DFT results

Calculations on Cs2CdTe2 (Ibam) (on the lattice of Fr2CdTe2) with GGA-PBEsol yield a lowest optical-branch frequency at the BZ center (negative for an imaginary mode) of 35.39 cm-1, a direction-averaged optical dielectric constant of 4.774 and a polarization-averaged long-wavelength refractive index of 2.185.

Calculations on CaSrSTe (R3m) with PET-MAD-S 1.6 (machine-learned potential) yield a lowest optical-branch frequency at the BZ center (negative for an imaginary mode) of 106.5 cm-1.

With PET-OMAD-S (machine-learned potential), we obtain for InGa3AsP3 (R3m) a lowest optical-branch frequency at the BZ center (negative for an imaginary mode) of 45.23 cm-1.

Calculations on WNi$_2$ (Immm, no. 71) with HISS yield a lowest optical-branch frequency at the BZ center (negative for an imaginary mode) of 146.2 cm-1.

Calculations on Ga$_3$AlPAs$_3$ (Pmm2, no. 25) with GGA-PBEsol yield a lowest optical-branch frequency at the BZ center (negative for an imaginary mode) of 66.93 cm-1.

Calculations on L12 CrPd$_3$ (strained +2.25% in shear between [110] and [001]) with SevenNet-0 (machine-learned potential) (remark: not the ground state) yield a lowest optical-branch frequency at the BZ center (negative for an imaginary mode) of 81.10 cm-1.

Calculations on Ca3Cu2Zn2P4 (P-3m1) (-4.5% uniaxial strain along [0001]) with PET-MAD-S 1.6 (machine-learned potential) yield a lowest optical-branch frequency at the BZ center (negative for an imaginary mode) of 61.17 cm-1.

With HSE, we obtain for Mg2La2Pd (I4/mmm) (+1.5% biaxial strain in the (001) plane) a lowest optical-branch frequency at the BZ center (negative for an imaginary mode) of 48.82 cm-1.

Calculations on InAlMo$_2$O$_8$ (P$\bar{3}$m1, no. 164) with SevenNet-l3i5 (machine-learned potential) yield a lowest optical-branch frequency at the BZ center (negative for an imaginary mode) of -46.30 cm-1.

Calculations on BeGaAlSe$_4$ (I$\bar{4}$, no. 82) (under biaxial strain of -0.8% in the (001) plane) with r²SCAN yield a lowest optical-branch frequency at the BZ center (negative for an imaginary mode) of 97.37 cm-1.

With GGA-PBEsol, we obtain for ordered ZnS$_{0.2}$Te$_{0.8}$ (R3m, no. 160) a lowest optical-branch frequency at the BZ center (negative for an imaginary mode) of 30.60 cm-1, an average κ$_L$ at room temperature of 6.561 W/(m K), a lattice thermal conductivity perpendicular to the c axis at room temperature of 6.805 W/(m K) and a κ$_l$,avg (300 K, no isotope scattering) of 6.711 W/(m K).

Calculations on hexagonal diamond Sn (P63/mmc) (-0.5% biaxial strain in the (0001) plane) with MACE-MPA-0 (machine-learned potential) yield a lowest optical-branch frequency at the BZ center (negative for an imaginary mode) of 36.81 cm-1.

Calculations on MgCdS2 (P3m1) (-3% uniaxial strain along [1-100]) with CHGNet 0.3.0+D3(BJ) (machine-learned potential) yield a lowest optical-branch frequency at the BZ center (negative for an imaginary mode) of 31.66 cm-1.

Calculations on CsYSe$_2$ (P$\bar{3}$m1, no. 164) with r²SCAN yield a lowest optical-branch frequency at the BZ center (negative for an imaginary mode) of 47.19 cm-1, an average κ$_L$ at room temperature of 2.594 W/(m K), a lattice thermal conductivity perpendicular to the c axis at room temperature of 3.098 W/(m K), a c-axis lattice thermal conductivity at room temperature of 1.586 W/(m K) and a κ$_l$,avg (300 K, no isotope scattering) of 2.610 W/(m K).

Calculations on ordered ZnS$_{0.5}$Te$_{0.5}$ (P3m1, no. 156) with HSE yield a lowest optical-branch frequency at the BZ center (negative for an imaginary mode) of 30.22 cm-1.

With rev-vdW-DF2, we obtain for CuIn$_3$Sb$_2$Te$_2$ (P$\bar{4}$m2, no. 115) a lowest optical-branch frequency at the BZ center (negative for an imaginary mode) of -101.0 cm-1.

With HSE, we obtain for LiScCuAl (F$\bar{4}$3m, no. 216) (fixed LiScAuAl cell) a lowest optical-branch frequency at the BZ center (negative for an imaginary mode) of 167.6 cm-1.

With GGA-PBEsol, we obtain for Sr$_2$Sb$_2$O$_2$S$_3$ (C2/m, no. 12) (under biaxial strain of -1.2% in the (001) plane) a lowest optical-branch frequency at the BZ center (negative for an imaginary mode) of 52.27 cm-1.

With HSE, we obtain for CdS (R3m, no. 160) (under biaxial strain of +2.25% in the (0001) plane) a lowest optical-branch frequency at the BZ center (negative for an imaginary mode) of 32.62 cm-1.

Calculations on CaFe2Al3 (P4/mmm) (+1.12% shear strain between [110] and [001]) with GGA-PBEsol (remark: doubtful: it relaxed to a cell whose proportions differ from the given one's by over 8%) yield a lowest optical-branch frequency at the BZ center (negative for an imaginary mode) of 139.9 cm-1.

With r²SCAN, we obtain for CsCd$_4$Bi$_3$ (P4/mmm, no. 123) a lowest optical-branch frequency at the BZ center (negative for an imaginary mode) of -32.58 cm-1.

Calculations on BiMoN3 (Cmcm) with r²SCAN yield a lowest optical-branch frequency at the BZ center (negative for an imaginary mode) of 19.65 cm-1.

Calculations on LaIr$_2$B$_2$N (I4/mmm, no. 139) (+1.6% strain along the [001] axis, no transverse cell relaxation) with r²SCAN yield a lowest optical-branch frequency at the BZ center (negative for an imaginary mode) of 99.20 cm-1.

With r²SCAN, we obtain for Sn$_2$OFBr (Cmme, no. 67) a lowest optical-branch frequency at the BZ center (negative for an imaginary mode) of -33.32 cm-1, a direction-averaged optical dielectric constant of 5.562 and a polarization-averaged long-wavelength refractive index of 2.358.

Calculations on BiSb$_3$STe$_5$ (Pm, no. 6) with rVV10 yield a lowest optical-branch frequency at the BZ center (negative for an imaginary mode) of 32.42 cm-1.

With PET-OMat-S (machine-learned potential), we obtain for zinc-blende CdSe (under biaxial strain of -2% in the (110) plane) a lowest optical-branch frequency at the BZ center (negative for an imaginary mode) of 160.8 cm-1.

Calculations on cubic Heusler Mn$_3$Ga with GGA-PBEsol (remark: not the ground state) yield a lowest optical-branch frequency at the BZ center (negative for an imaginary mode) of 198.8 cm-1.

With GGA-PBEsol, we obtain for ScMnNiPt (F-43m) (on the lattice of ScMnRhPt) a lowest optical-branch frequency at the BZ center (negative for an imaginary mode) of 88.14 cm-1.

Calculations on PbCdSe$_2$ (P$\bar{4}$m2, no. 115) with r²SCAN yield a lowest optical-branch frequency at the BZ center (negative for an imaginary mode) of -31.71 cm-1.

With PET-OMat-S (machine-learned potential), we obtain for Cu3Sc3SeS5 (P31m) (on the lattice of Cu3Al3SeS5) a lowest optical-branch frequency at the BZ center (negative for an imaginary mode) of -52.30 cm-1.

With r²SCAN, we obtain for Al$_6$Si$_5$ (R$\bar{3}$c, no. 167) (under biaxial strain of -2.4% in the (0001) plane) a lowest optical-branch frequency at the BZ center (negative for an imaginary mode) of 65.89 cm-1.

With HSE, we obtain for NaIrS2 (P-3m1) a lowest optical-branch frequency at the BZ center (negative for an imaginary mode) of 114.0 cm-1.